Ba2Pd4Sn3As [P-4m2] by r2SCAN → spectral extent of optical hyperbolicity 0.00 eV, average imaginary part of the interband relative permittivity (800–2500 nm) 38
KSr(CO3)F [P-6m2] by r2SCAN → Vzz at the K nucleus -1.92 ×10²¹ V/m², electric field gradient asymmetry η at the potassium nucleus 0.00, K quadrupolar coupling magnitude 2.79 MHz, highest nuclear quadrupole resonance frequency of potassium 1.40 MHz, Vzz at the Sr nucleus -2.68 ×10²¹ V/m², electric field gradient asymmetry η at the strontium nucleus 0.00
CuZn5 [Pmma] by r2SCAN → imaginary part of the interband dielectric function at 0.5 eV 61, imaginary part of the interband dielectric function at 0.75 eV 19, imaginary part of the interband dielectric function at 1 eV 7.4, imaginary part of the interband dielectric function at 1.25 eV 5.6, imaginary part of the interband dielectric function at 1.5 eV 15, imaginary part of the interband dielectric function at 2 eV 44
Cr2SiO4 [Fddd] by r2SCAN+U → average chromium spin moment with its induced spin polarisation included 4 Bohr magnetons
InNbF6 [R-3] by GW (G0W0 from r2SCAN) → computed minimum vertical gap between the valence and conduction bands 6.11 eV, quasiparticle residue at the top of the valence band 0.81, quasi-particle pole strength at the conduction band bottom 0.78, computed band gap with SOC 6.08 eV, computed direct gap Eg,dir with spin-orbit coupling included 6.08 eV
Sc2IrGa6 [Cmmm] by r2SCAN → imaginary part of the interband dielectric function at 3 eV 16, imaginary part of the interband dielectric function at 5 eV 12
CaNi2O4 [Pnma] by HSE06 → computed energy band gap 0.0 eV
Sc4PdIn3 [P4/mmm] by r2SCAN → average QTAIM atomic volume of Sc 12.9 Å^3, average QTAIM atomic volume of Pd 25.7 Å^3, average QTAIM atomic volume of In 31.0 Å^3
Hf4Ni3Pt [Pmm2] by r2SCAN → stiffness matrix element C11 216 GPa, stiffness matrix element C12 146 GPa, stiffness matrix element C13 120 GPa, stiffness matrix element C22 241 GPa, stiffness matrix element C23 143 GPa, stiffness matrix element C33 255 GPa
Mg2Ga4Sn [P-1] by r2SCAN → electron occupation of the 4s subshell per gallium atom 1.2, DOS-weighted average of E − EF over occupied Ga 4s states -6.16 eV, electron occupation of the 4p subshell per gallium atom 2.3, DOS-weighted average of E − EF over occupied Ga 4p states -3.45 eV, electron occupation of the 5s subshell per tin atom 1.6, DOS-weighted average of E − EF over occupied Sn 5s states -6.77 eV
LaNi2RhGa4 [R-3m] by r2SCAN → E_form -0.6 eV/atom
half-Heusler TiPdSn [F-43m] by r2SCAN shifted to the HSE06 gap → linear absorption coefficient (direct transitions, 589 nm) 70 per μm, ideal solar cell efficiency η (thickness L = 0.5 μm, direct absorption) 9.5 %
C8H10Br3Cu2NO2 [P-1] by r2SCAN+rVV10 → bulk-to-shear modulus ratio 3.12, longitudinal speed of sound 2.95 km/s, vt 1.40 km/s, Debye velocity 1.57 km/s, T_Debye 204 K, glass limit of κ_lat 0.61 W m-1 K-1
AgGeF6 [P-1] by r2SCAN → bulk-to-shear modulus ratio 1.72, longitudinal speed of sound 3.34 km/s, vt 1.91 km/s, Debye velocity 2.12 km/s, T_Debye 269 K, glass limit of κ_lat 0.72 W m-1 K-1
C14H15NO4 [C2/c] by r2SCAN+rVV10 → electron occupation of the 2p subshell per carbon atom 2.7, barycentre of the filled part of the C 2p band referenced to the valence band edge Ev -4.26 eV, electron occupation of the 1s subshell per hydrogen atom 0.6, barycentre of the filled part of the H 1s band referenced to the valence band edge Ev -5.84 eV, electron occupation of the 2p subshell per oxygen atom 4.7, barycentre of the filled part of the O 2p band referenced to the valence band edge Ev -3.16 eV
Ir5Ga6 [Immm] by r2SCAN → DOS at EF 0.30 per eV per atom